First-principles data

transition-state theory on HSE06-D3(BJ)//r2SCAN+rVV10 predicts that dimethylbis(methylcyclopentadienyl)hafnium adsorbed on a full inhibitor layer of aniline (bound by aniline + OH* → C6H6N* + H2O; 4.2 per nm²), less one molecule per cell, on amorphous HfO₂ surface with an OH density of 6.7 nm⁻² (1.19 nm² slab cell, gas phase at 10 Pa) (remark: not checked against measurements; one patch of a glass that a learned potential made; with estimated vibrations) has a log10 of the equilibrium fractional coverage of the molecular (non-dissociated) precursor state at 250 °C, ignoring its reactions of -6.7.
transition-state theory on rev-vdW-DF2//r2SCAN+rVV10 gives (cyclopentadienyl)tris(dimethylamido)hafnium adsorbed on a full inhibitor layer of HCOOH (bound by HCOOH + OH* → CHO2* + H2O; 4.1 per nm²), less one molecule per cell, on amorphous SiO₂ surface with an OH density of 4.1 nm⁻² (1.45 nm² slab cell, gas phase at 10 Pa) (remark: not checked against measurements; one patch of a glass that a learned potential made; the slab has a lower form; with estimated vibrations) a log10 of the equilibrium fractional coverage of the molecular (non-dissociated) precursor state at 250 °C, ignoring its reactions of -7.5.
transition-state theory on r2SCAN+rVV10 gives tetrakis(ethylmethylamido)hafnium adsorbed on a full inhibitor layer of trimethoxy(propyl)silane (bound by Si(nPr)(OMe)3 → SiC6H15O3* + ½ H2; 1.9 per nm²), less one molecule per cell, on clean (0001) facet of Ru (1.57 nm² slab cell, gas phase at 10 Pa) (remark: not checked against measurements; the inhibitors move aside, over an unknown barrier; with estimated vibrations) a log10 of the equilibrium fractional coverage of the molecular (non-dissociated) precursor state at 250 °C, ignoring its reactions of 0.0.
transition-state theory on rev-vdW-DF2//r2SCAN+rVV10 gives tricarbonyl(cycloheptatriene)molybdenum adsorbed on a full inhibitor layer of acetylacetone (enol) (bound by Hacac + OH* → C5H7O2* + H2O; 3.6 per nm²) on amorphous Al₂O₃ surface with an OH density of 7.2 nm⁻² (1.11 nm² slab cell, gas phase at 10 Pa) (remark: not checked against measurements; one patch of a glass that a learned potential made; the slab has a lower form; with estimated vibrations) a log10 of the equilibrium fractional coverage of the molecular (non-dissociated) precursor state at 250 °C, ignoring its reactions of -9.1.
transition-state theory on r2SCAN+rVV10 predicts that butanoic acid adsorbed on clean (111) facet of Cu (0.88 nm² slab cell, gas phase at 10 Pa) has a log10 of the equilibrium fractional coverage of the molecular (non-dissociated) precursor state at 250 °C, ignoring its reactions of -5.3.
transition-state theory on optB88-vdW//r2SCAN+rVV10 predicts that (benzene)(1,3-cyclohexadiene)ruthenium adsorbed on clean (110) facet of W (1.13 nm² slab cell, gas phase at 10 Pa) (remark: not checked against measurements; crowded by its periodic images; the adsorbed molecule has a nearly broken bond) has a log10 of the equilibrium fractional coverage of the molecular (non-dissociated) precursor state at 250 °C, ignoring its reactions of 0.0.
transition-state theory on ωB97M-V//r2SCAN+rVV10 predicts that (diisopropylamino)silane adsorbed on a-Si₃N₄ surface bearing 4.3 NH₂ groups and 4.3 NH groups per nm² (1.16 nm² slab cell, gas phase at 10 Pa) (remark: not checked against measurements; one patch of a glass that a learned potential made; the slab has a lower form) has a log10 of the equilibrium fractional coverage of the molecular (non-dissociated) precursor state at 250 °C, ignoring its reactions of -7.0.
transition-state theory on rev-vdW-DF2//r2SCAN+rVV10 predicts that bis(ethylcyclopentadienyl)ruthenium adsorbed on a full inhibitor layer of ethanol (bound by EtOH → C2H5O* + ½ H2; 5.9 per nm²) on bare Mo(110) (1.54 nm² cell, gas at 10 Pa) (remark: not checked against measurements; with estimated vibrations) has a log10 of the equilibrium fractional coverage of the molecular (non-dissociated) precursor state at 250 °C, ignoring its reactions of -9.5.
transition-state theory on r2SCAN+rVV10 gives tricarbonyl(trimethylenemethane)ruthenium adsorbed on AlN(0001), with NH2 on three in four of the top Al atoms and NH3 on the rest (1.00 nm² cell, gas at 10 Pa) (remark: not checked against measurements; the polar slab has an unscreened field) a log10 of the equilibrium fractional coverage of the molecular (non-dissociated) precursor state at 250 °C, ignoring its reactions of -8.7.
transition-state theory on optB88-vdW//r2SCAN+rVV10 gives (dimethylamino)trimethylsilane adsorbed on Cl-capped silicon (100)-(2×1) surface, one Cl on each atom of the dimers (1.18 nm² slab cell, gas phase at 10 Pa) (remark: not checked against measurements) a log10 of the equilibrium fractional coverage of the molecular (non-dissociated) precursor state at 250 °C, ignoring its reactions of -7.6.
transition-state theory on optB88-vdW//r2SCAN+rVV10 gives tricarbonyl(1,3-cyclohexadiene)ruthenium adsorbed on a full inhibitor layer of pyridine (bound by pyridine → C5H4N* + ½ H2; 4.5 per nm²), less one molecule per cell, on pristine TiN(100) (1.78 nm² slab cell, gas phase at 10 Pa) (remark: not checked against measurements; with estimated vibrations) a log10 of the equilibrium fractional coverage of the molecular (non-dissociated) precursor state at 250 °C, ignoring its reactions of -8.5.